InAl2P3 (Immm) | GFN1-xTB (tight binding) (remark: without LO-TO splitting) | maximum zone-center phonon frequency (no LO-TO splitting) 326 1/cm